Calculated properties

Q: What does r²SCAN+rVV10 give for a vacuum-separated HfO2 (111) slab containing 5 cation planes and constructed from the non-centrosymmetric orthorhombic structure (space group Pca2_1) (polar direction c, strained +1.5% along both in-plane directions, no surface passivation) (remark: not checked against measurements)?
A: The in-plane normal stress of the equally strained bulk along the 7.21 Å lattice vector (positive in tension) is 5.54 GPa, the transverse in-plane stress in an equally strained bulk crystal (⊥ to the cell's 7.21 Å side, tension taken as positive) is 5.96 GPa and the abs(σxy) of the bulk at equal strain (x ∥ 7.21 Å cell edge, xy = film plane) is 0.56 GPa.